BaPdBi2 (Cmmm) by r²SCAN+rVV10 => NN Pd–Bi separation 2.79 Å, NN Ba–Pd separation 3.12 Å